DFT results

Within PET-OMat-S (machine-learned potential), Fe2VCSn (P4/mmm) (remark: not the ground state) is found to have a lowest ω_opt(Γ) (< 0 if imaginary) of 86.99 1/cm.